Computed values

AuSr4N2I in #166, neutral missing strontium atom (site 2 of 2), 32-atom cell, from the pure elements by r2SCAN+D3(BJ) (remark: doubtful: it includes the strain energy of another functional's geometry) -> energy of formation 4.4 eV
Mg2Sc3Pd3 in P63/mcm, Lu substituting for Sc, 1 in 12 by r2SCAN+SOC (remark: doubtful: it includes the strain energy of another functional's geometry) -> energy of substitution -0.1 eV
tetragonal SrRhIrGe$_{2}$ in I$\bar{4}$m2, neutral Rh vacancy, 25-atom supercell, elemental reference states by PET-MAD-S 1.6 (machine-learned potential) -> energy of formation 1.7 eV
cubic TiNbZn$_{4}$ in F$\bar{4}$3m, neutral Ti antisite on the Nb site, 24-atom supercell, elemental reference states by HSE (remark: doubtful: it includes the strain energy of another functional's geometry) -> energy of formation -0.1 eV
rhombohedral Y$_{2}$BiTe in R$\bar{3}$m, (11$\bar{2}$0) face, 6.6 Å thin film by GGA-PBEsol -> calculated E$_{gap}$ 0.0 eV
tetragonal Mn$_{2}$Fe$_{3}$Ni$_{3}$ in P4mm by GGA-PBEsol (remark: doubtful) -> lattice parameter a 3.483 Å, unit cell dimension c 6.992 Å
rhombohedral TaS$_{2}$ in R$\bar{3}$m, Sb-for-Ta substitution, 1 of 8 replaced by PET-MAD-S 1.6 (machine-learned potential) (remark: doubtful: it includes the strain energy of another functional's geometry) -> energy of substitution 3.5 eV
monoclinic Ca$_{2}$MoO$_{5}$ in C2, (100) face, 4.3 Å thin film by HSE -> ionization potential (IP) 5.7 eV